First-principles data

- an As dangling bond (backed by two Ga and one In) with added OH near the interface of Al2O3 on In0.5Ga0.5As(110), 1.0 Å into the In0.5Ga0.5As from interface 2, the lower (110) face of In0.5Ga0.5As against Al2O3: TASK (remark: one site in one model; one charge is only metastable; a lower structure may be missing; the passivant also bonds to other atoms; the same calculation in HSE06 missed its lab check) transition level above valence band of In0.5Ga0.5As (0/-1) 1.31 eV, transition level above valence band of In0.5Ga0.5As (0/-2) 1.28 eV, transition level above valence band of In0.5Ga0.5As (-1/-2) 1.25 eV